DFT results

GeTe(111) (Fm3̄m) on ZnS(101̄0) (P6₃mc) [4H polytype]; r²SCAN+rVV10 with HSE06 band edges; barrier height for holes going from GeTe to ZnS 1.70 eV; barrier height for electrons going from ZnS to GeTe -1.46 eV
K₃Bi(0001) (P6₃/mmc) on Al₂O₃(011̄2) (R3̄c); r²SCAN+rVV10 with HSE06 band edges; barrier height for holes going from K₃Bi to Al₂O₃ 4.59 eV; barrier height for electrons going from Al₂O₃ to K₃Bi -3.44 eV
ThOSe(001) (P4/nmm) on BaMg₂Sb₂(0001) (P3̄m1); r²SCAN+rVV10 with HSE06 band edges; barrier height for holes going from ThOSe to BaMg₂Sb₂ -1.54 eV; barrier height for electrons going from BaMg₂Sb₂ to ThOSe -1.40 eV
ZrO₂(110) (Fm3̄m) on TaON(100) (P2₁/c); r²SCAN+rVV10 with HSE06 band edges; barrier height for holes going from ZrO₂ to TaON -0.07 eV; barrier height for electrons going from TaON to ZrO₂ 1.85 eV
AlSb(110) (F4̄3m) on PtS(100) (P4₂/mmc); r²SCAN+rVV10 with HSE06 band edges; barrier height for holes going from AlSb to PtS 0.63 eV; barrier height for electrons going from PtS to AlSb 0.61 eV
Si₃Ge(112) (P4̄m2) [diamond structure (110)] on ZnGeAs₂(110) (I4̄2d); r²SCAN+rVV10 (remark: not checked against measurements); barrier height for holes going from Si₃Ge to ZnGeAs₂ -0.07 eV; barrier height for electrons going from ZnGeAs₂ to Si₃Ge -0.21 eV
MgGeAs₂(110) (I4̄2d) on CuInSe₂(110) (I4̄2d); r²SCAN+rVV10 with HSE06 band edges (remark: not checked against measurements); barrier height for holes going from MgGeAs₂ to CuInSe₂ 0.07 eV; barrier height for electrons going from CuInSe₂ to MgGeAs₂ 0.84 eV
Sc₄C₃(110) (I4̄3d) on In₄Sn₃O₁₂(001) (P1̄); r²SCAN+rVV10 with HSE06 band edges; barrier height for holes going from Sc₄C₃ to In₄Sn₃O₁₂ 3.38 eV; barrier height for electrons going from In₄Sn₃O₁₂ to Sc₄C₃ 1.57 eV